First-principles data

r2SCAN+rVV10 predicts that a shorted MIM capacitor with a wurtzite Al$_{0.86}$Sc$_{0.14}$N(0001) dielectric and Pt(111) electrodes (8-cation-plane alloy film, zigzag-chain minority-cation order, Pt (fcc) strained to match, abrupt contacts, single-domain state, planes indexed from the contact P points away from) (remark: not checked against measurements) has an out-of-plane polar off-centering of cations relative to anions in cation plane 1 of 0.48 Å, an out-of-plane polar off-centering of cations relative to anions in cation plane 2 of 0.56 Å, an out-of-plane polar off-centering of cations relative to anions in cation plane 3 of 0.56 Å, an out-of-plane polar off-centering of cations relative to anions in cation plane 4 of 0.56 Å, an out-of-plane polar off-centering of cations relative to anions in cation plane 5 of 0.56 Å and an out-of-plane polar off-centering of cations relative to anions in cation plane 6 of 0.56 Å.
r2SCAN+rVV10 gives a shorted capacitor of tetragonal (P4mm) BaTiO3 (001) between Co-ended CoAl(001) electrodes (17 cation planes thick, ending in BaO, CsCl-type CoAl strained to fit the film, abrupt single-domain model, planes counted from the interface that the polarization points away from) (remark: not checked against measurements) an out-of-plane polar off-centering of cations relative to anions in cation plane 1 of 0.24 Å, an out-of-plane polar off-centering of cations relative to anions in cation plane 2 of 0.06 Å, an out-of-plane polar off-centering of cations relative to anions in cation plane 3 of 0.11 Å, an out-of-plane polar off-centering of cations relative to anions in cation plane 4 of 0.10 Å, an out-of-plane polar off-centering of cations relative to anions in cation plane 5 of 0.09 Å and an out-of-plane polar off-centering of cations relative to anions in cation plane 6 of 0.10 Å.
r2SCAN+rVV10 predicts that a wurtzite Ga$_{0.67}$Sc$_{0.33}$N(0001) capacitor with Ti(0001) electrodes under short-circuit boundary conditions (8 cation planes thick, ordered alloy with zigzag chains of the rarer cation, hcp Ti strained to fit the film, single domain, planes counted from the interface that the polarization points away from) (remark: not checked against measurements; an electrode reconstructed; an interface reacted) has an out-of-plane polar off-centering of cations relative to anions in cation plane 1 of 3.04 Å, an out-of-plane polar off-centering of cations relative to anions in cation plane 2 of 0.61 Å, an out-of-plane polar off-centering of cations relative to anions in cation plane 3 of 0.60 Å, an out-of-plane polar off-centering of cations relative to anions in cation plane 4 of 0.59 Å, an out-of-plane polar off-centering of cations relative to anions in cation plane 5 of 0.59 Å and an out-of-plane polar off-centering of cations relative to anions in cation plane 6 of 0.61 Å.
r2SCAN+rVV10 predicts that a tetragonal P4mm BaTiO$_3$(001) ferroelectric capacitor with Al(001) electrodes under short-circuit boundary conditions (17 cation planes thick, ending in BaO, fcc Al strained to fit the film, abrupt single-domain model, planes counted from the interface that the polarization points away from) (remark: not checked against measurements; an electrode reconstructed) has an out-of-plane polar off-centering of cations relative to anions in cation plane 1 of 0.52 Å, an out-of-plane polar off-centering of cations relative to anions in cation plane 2 of 0.19 Å, an out-of-plane polar off-centering of cations relative to anions in cation plane 3 of 0.16 Å, an out-of-plane polar off-centering of cations relative to anions in cation plane 4 of 0.16 Å, an out-of-plane polar off-centering of cations relative to anions in cation plane 5 of 0.12 Å and an out-of-plane polar off-centering of cations relative to anions in cation plane 6 of 0.13 Å.
r2SCAN+rVV10 gives a shorted capacitor of tetragonal (P4mm) BaTiO3 (001) between SrO-ended SrRuO3(001) electrodes (25 cation planes thick, ending in TiO2, cubic perovskite SrRuO3 strained to fit the film, abrupt single-domain model, planes counted from the interface that the polarization points away from) (remark: not checked against measurements) an out-of-plane polar off-centering of cations relative to anions in cation plane 1 of 0.11 Å, an out-of-plane polar off-centering of cations relative to anions in cation plane 2 of 0.10 Å, an out-of-plane polar off-centering of cations relative to anions in cation plane 3 of 0.11 Å, an out-of-plane polar off-centering of cations relative to anions in cation plane 4 of 0.09 Å, an out-of-plane polar off-centering of cations relative to anions in cation plane 5 of 0.11 Å and an out-of-plane polar off-centering of cations relative to anions in cation plane 6 of 0.09 Å.
r2SCAN+rVV10 predicts that a zero-bias junction of w-Al$_{0.67}$Sc$_{0.33}$N(0001) with Ti-terminated TiN(111) on both sides (10 cation monolayers, alloy ordered with zigzag chains of the minor cation, misfit taken up by straining the rocksalt TiN, atomically abrupt interfaces, no domain walls, numbering starts at the interface with negative polarization charge) (remark: not checked against measurements; the electrode is strained by up to 5.6%) has an out-of-plane polar off-centering of cations relative to anions in cation plane 1 of 0.63 Å, an out-of-plane polar off-centering of cations relative to anions in cation plane 2 of 0.52 Å, an out-of-plane polar off-centering of cations relative to anions in cation plane 3 of 0.53 Å, an out-of-plane polar off-centering of cations relative to anions in cation plane 4 of 0.53 Å, an out-of-plane polar off-centering of cations relative to anions in cation plane 5 of 0.53 Å and an out-of-plane polar off-centering of cations relative to anions in cation plane 6 of 0.53 Å.
r2SCAN+rVV10 gives a shorted capacitor of polar (Pca21) Hf0.5Zr0.5O2 (001) between Ti-ended TiN(111) electrodes (8 cation planes thick, ordered alloy, rock-salt TiN strained to fit the film, abrupt single-domain model, polarization counted from cubic fluorite, with 1/2 O added for each outermost cation at its top interface, polarized away from the top interface, planes counted from the interface that the polarization points away from) (remark: not checked against measurements; the film became distorted at an interface) an out-of-plane polar off-centering of cations relative to anions in cation plane 1 of 0.23 Å, an out-of-plane polar off-centering of cations relative to anions in cation plane 2 of 0.26 Å, an out-of-plane polar off-centering of cations relative to anions in cation plane 3 of 0.27 Å, an out-of-plane polar off-centering of cations relative to anions in cation plane 4 of 0.27 Å, an out-of-plane polar off-centering of cations relative to anions in cation plane 5 of 0.27 Å and an out-of-plane polar off-centering of cations relative to anions in cation plane 6 of 0.27 Å.
r2SCAN+rVV10 predicts that a shorted MIM capacitor with a wurtzite AlN(0001) dielectric and Cu(001) electrodes (thickness 8 cation planes, fcc-Cu strained in plane to the ferroelectric, atomically sharp interfaces, monodomain, plane index increasing along P) (remark: not checked against measurements; the electrode is strained by up to 6.4%) has an out-of-plane polar off-centering of cations relative to anions in cation plane 1 of 0.55 Å, an out-of-plane polar off-centering of cations relative to anions in cation plane 2 of 0.57 Å, an out-of-plane polar off-centering of cations relative to anions in cation plane 3 of 0.58 Å, an out-of-plane polar off-centering of cations relative to anions in cation plane 4 of 0.57 Å, an out-of-plane polar off-centering of cations relative to anions in cation plane 5 of 0.57 Å and an out-of-plane polar off-centering of cations relative to anions in cation plane 6 of 0.57 Å.
r2SCAN+rVV10 predicts that a tetragonal P4mm BaTiO$_3$(001) ferroelectric capacitor with Pt(001) electrodes under short-circuit boundary conditions (17 cation planes thick, ending in BaO, at -2% biaxial strain, fcc Pt strained to fit the film, abrupt single-domain model, planes counted from the interface that the polarization points away from) (remark: not checked against measurements) has an out-of-plane polar off-centering of cations relative to anions in cation plane 1 of 0.46 Å, an out-of-plane polar off-centering of cations relative to anions in cation plane 2 of 0.21 Å, an out-of-plane polar off-centering of cations relative to anions in cation plane 3 of 0.21 Å, an out-of-plane polar off-centering of cations relative to anions in cation plane 4 of 0.21 Å, an out-of-plane polar off-centering of cations relative to anions in cation plane 5 of 0.21 Å and an out-of-plane polar off-centering of cations relative to anions in cation plane 6 of 0.21 Å.
r2SCAN+rVV10 predicts that a shorted MIM capacitor with a wurtzite Al$_{0.67}$Sc$_{0.33}$N(0001) dielectric and Pt(111) electrodes (16-cation-plane alloy film, zigzag-chain minority-cation order, Pt (fcc) strained to match, abrupt contacts, single-domain state, planes indexed from the contact P points away from) (remark: not checked against measurements) has an out-of-plane polar off-centering of cations relative to anions in cation plane 1 of 0.44 Å, an out-of-plane polar off-centering of cations relative to anions in cation plane 2 of 0.51 Å, an out-of-plane polar off-centering of cations relative to anions in cation plane 3 of 0.51 Å, an out-of-plane polar off-centering of cations relative to anions in cation plane 4 of 0.51 Å, an out-of-plane polar off-centering of cations relative to anions in cation plane 5 of 0.51 Å and an out-of-plane polar off-centering of cations relative to anions in cation plane 6 of 0.51 Å.
r2SCAN+rVV10 gives a zero-bias junction of w-Al$_{0.75}$Sc$_{0.25}$N(0001) with Ta-terminated TaC(111) on both sides (8 cation monolayers, alloy ordered with zigzag chains of the minor cation, misfit taken up by straining the rocksalt TaC, atomically abrupt interfaces, no domain walls, numbering starts at the interface with negative polarization charge) (remark: not checked against measurements) an out-of-plane polar off-centering of cations relative to anions in cation plane 1 of 0.51 Å, an out-of-plane polar off-centering of cations relative to anions in cation plane 2 of 0.53 Å, an out-of-plane polar off-centering of cations relative to anions in cation plane 3 of 0.52 Å, an out-of-plane polar off-centering of cations relative to anions in cation plane 4 of 0.52 Å, an out-of-plane polar off-centering of cations relative to anions in cation plane 5 of 0.52 Å and an out-of-plane polar off-centering of cations relative to anions in cation plane 6 of 0.53 Å.
r2SCAN+rVV10 predicts that a tetragonal P4mm PbZr$_{0.5}$Ti$_{0.5}$O$_3$(001) ferroelectric capacitor with Al(001) electrodes under short-circuit boundary conditions (17 cation planes thick, ending in (Zr,Ti)O2, ordered alloy, fcc Al strained to fit the film, abrupt single-domain model, planes counted from the interface that the polarization points away from) (remark: not checked against measurements) has an out-of-plane polar off-centering of cations relative to anions in cation plane 1 of 0.47 Å, an out-of-plane polar off-centering of cations relative to anions in cation plane 2 of 0.53 Å, an out-of-plane polar off-centering of cations relative to anions in cation plane 3 of 0.40 Å, an out-of-plane polar off-centering of cations relative to anions in cation plane 4 of 0.53 Å, an out-of-plane polar off-centering of cations relative to anions in cation plane 5 of 0.39 Å and an out-of-plane polar off-centering of cations relative to anions in cation plane 6 of 0.52 Å.